Computed values

formula & space group & case & theory & result \\
\hline
SrSnZnSb$_2$ & Cmc2$_1$, orthorhombic & - & MACE-MPA-0 (machine-learned potential) & ΔH$_f$ -0.40 eV per atom \\
FeNiAu$_2$ & P4mm, tetragonal & - & DFT (PBEsol) & unit-cell edge length a 2.760 angstrom; unit-cell parameter c 7.377 angstrom \\
ScBiTe$_3$ & - & ultrathin sheet & HISS & calculated largest gap near E$_F$ 1.970 eV; calculated highest occupied to lowest unoccupied eigenvalue gap 1.970 eV \\
BaPbHfNbO$_6$ & F-43m, cubic & - & MACE-MPA-0 (machine-learned potential) & ΔH$_f$ -2.79 eV per atom \\